Computed values

Sr2Mg2Ga15 [R-3m], (01-12) surface
functional: r2SCAN
vacuum work function: 3.81 eV

W2GaC [P63/mmc], (10-10) surface
functional: r2SCAN
vacuum work function: 4.17 eV